DFT results

Crystal & Symmetry & Functional & E_g^dir − E_g (DD-r2SCANH) [eV] \\
\hline
La2Al4O9 & Pbam & DD-r2SCANH with spin-orbit coupling & 0.06 \\
Na4PbSi2Se6 & C2, #5 & DD-r2SCANH with spin-orbit coupling & 0.32 \\
NaTlS2 & Pna21, #33 & DD-r2SCANH with spin-orbit coupling & 0.00 \\
ordered ZnTe0.5Se0.5 & P-4m2, #115 & DD-r2SCANH with spin-orbit coupling & 0.00 \\
B3 magnesia & - & DD-r2SCANH & 0.00 \\
Li2CdGeS4 & Pmn21 & DD-r2SCANH with spin-orbit coupling & 0.00 \\
CaAs2O6 & P-31m, #162 & DD-r2SCANH with spin-orbit coupling & 0.29 \\
ordered CdTe0.5S0.5 & I-42d, #122 & DD-r2SCANH with spin-orbit coupling & 0.00 \\
double perovskite tricalcium tellurate & - & DD-r2SCANH with spin-orbit coupling & 0.30 \\
zinc oxysulphate & P21/m, #11 & DD-r2SCANH with spin-orbit coupling & 0.00 \\
LaBi5O9 & Cm & DD-r2SCANH with spin-orbit coupling & 0.01 \\
BaHf(BO3)2 & R-3, #148 & DD-r2SCANH with spin-orbit coupling & 0.00 \\
indium tellurate & P321, #150 & DD-r2SCANH with spin-orbit coupling & 0.00 \\
Na2Se2O7 & P-1, #2 & DD-r2SCANH with spin-orbit coupling & 0.10 \\
ordered MgGe0.5Si0.5P2 & I-4, #82 & DD-r2SCANH with spin-orbit coupling & 0.00 \\
CuBe2GaTe4 & I-42m, #121 & DD-r2SCANH with spin-orbit coupling & 0.70 \\
K2BeSe2 & Ibam, #72 & DD-r2SCANH with spin-orbit coupling & 0.09 \\
CsSH & I4/m & DD-r2SCANH with spin-orbit coupling & 0.00 \\
CuInCl4 & P-42c, #112 & DD-r2SCANH with spin-orbit coupling & 0.00 \\
Cu2SiSeS2 & Imm2 & DD-r2SCANH with spin-orbit coupling & 0.07 \\
Sr3In2P4 & Pnnm, #58 & DD-r2SCANH with spin-orbit coupling & 0.00 \\
silver(I) perrhenate & I41/a, #88 & DD-r2SCANH with spin-orbit coupling & 0.15 \\
CsLiCdTe2 & I-4m2, #119 & DD-r2SCANH with spin-orbit coupling & 0.00 \\
InSn2I5 & I4/mcm, #140 & DD-r2SCANH with spin-orbit coupling & 0.16 \\